{"formula": "IrNaS₂", "sg": "P-3m1", "case": "(11-20) surface plane, film thickness 7.3 Å", "xc": "SCAN+rVV10", "electron affinity [eV]": 4.11}
{"formula": "As₂Cs₃Na₂Rb", "sg": "P3m1", "case": "(11-20) surface plane, film thickness 5.4 Å", "xc": "HSE", "electron affinity [eV]": 1.61}
{"formula": "Lu2ZrO5", "case": "(001) film, about 11 Å thick (on the ordered crystal's own axes), with Sc for the outermost Lu", "xc": "r²SCAN", "electron affinity [eV]": 1.41}
{"formula": "La2ScTiO6", "sg": "P21/c", "case": "(010) surface, 11.3 Å film", "xc": "r²SCAN", "electron affinity [eV]": 2.28}
{"formula": "SSb₂Te₂", "case": "ultrathin sheet", "xc": "r²SCAN", "remark": "doubtful", "electron affinity [eV]": 4.52}
{"formula": "ordered Rb₀.₈K₀.₂I", "sg": "I4/mmm", "case": "(110) surface plane, film thickness 14.5 Å", "xc": "vdW-DF-cx", "electron affinity [eV]": 1.90}
{"formula": "Cd2HgS3", "sg": "P3m1", "case": "(11-20) surface, 4.1 Å film", "xc": "PBEsol+D3(BJ)", "electron affinity [eV]": 3.67}
{"formula": "ordered CdS₀.₄Te₀.₆", "sg": "Imm2", "case": "(100) surface plane, film thickness 8.8 Å", "xc": "GGA-PBEsol", "electron affinity [eV]": 4.02}
{"formula": "strontium tellurate (SrTeO₄)", "sg": "P2/c", "case": "(001) surface plane, film thickness 10.6 Å", "xc": "HSE", "electron affinity [eV]": 3.30}
{"formula": "As₂In₅N₂P", "sg": "R3m", "case": "(11-20) surface plane, film thickness 7.9 Å", "xc": "HSE", "electron affinity [eV]": 4.39}
{"formula": "BrCl₂RbSr", "sg": "P4/mbm", "case": "(101) surface plane, film thickness 7.0 Å", "xc": "HSE", "remark": "doubtful: the cells may differ in a second way, such as a distortion that only some of them made, so their differences needn't come from the stated change", "electron affinity [eV]": 1.40}
{"formula": "Cl₃LiZn", "sg": "Cmc2₁", "case": "ultrathin sheet, number of layers: 2", "xc": "vdW-DF3-opt2", "electron affinity [eV]": 3.55}
{"formula": "ordered SnSe₀.₂₅Te₀.₇₅", "sg": "P2/c", "case": "(110) surface plane, film thickness 11.1 Å", "xc": "rev-vdW-DF2", "electron affinity [eV]": 3.92}
{"formula": "CsRbPdSe2", "sg": "Imm2", "case": "(010) surface, 19.0 Å film", "xc": "GGA-PBEsol", "electron affinity [eV]": 3.58}
{"formula": "BaH₄Mg", "sg": "Cmcm", "case": "(110) surface plane, film thickness 7.9 Å", "xc": "r2SCAN+SOC", "electron affinity [eV]": 0.80}
{"formula": "MgHg3S3Se", "sg": "R3m", "case": "(11-20) surface, 8.3 Å film", "xc": "HSE", "electron affinity [eV]": 4.32}